Calculated properties

Formula	System	Functional	Remark	net Rh GPC at 200 °C [atoms/nm²]	net Rh GPC at 300 °C [atoms/nm²]	net Rh GPC at 400 °C [atoms/nm²]
thermal ALD growth of Rh on the (100) face of rhodium by successive exposures to (η5-cyclopentadienyl)bis(η2-ethene)rhodium, O3 and H2	doses: 10 Pa for 2 s then 100 Pa for 10 s then 100 Pa for 10 s, with 5 s purges	a mean-field microkinetic model on rev-vdW-DF2 (worse than guessing on published processes)	this model missed its lab check; the precursor already loosens a ligand as it lands; the model has no sink for the precursor's carbon, so any that stays limits growth; saturation is unsure, as dense layers rebuild the surface; self-limited growth	2.0	2.0	1.9